Computed values

Sr2SnO4 [Cmce], Pb substituting for Sr, 1 in 8 / SevenNet-l3i5 (machine-learned potential) / substitutional energy: 3.8 eV
monoclinic BiP [P2/m, No. 10], neutral vacancy on the phosphorus sublattice (VP), 32-atom cell / DFT (r2SCAN) / density of states N(E) averaged over approximately EF ± 0.4 eV: 0.226 states/eV per atom
tetragonal Al5Nb3 [P4/mmm, No. 123], gallium dopant on an aluminum site (GaAl) (next to 6 Al and 6 Nb), 1 in 20 / DFT (PBEsol) / substitutional energy: 0.1 eV
orthorhombic AuBaGa2Mg(100) [Imm2, No. 44], 11.1 Å film / DFT (r2SCAN) / average nearest-neighbor distance ⟨dNN⟩: 2.816 Å / distance between the top and bottom atomic planes of the slab: 9.043 Å / minimum distance between any two atoms: 2.621 Å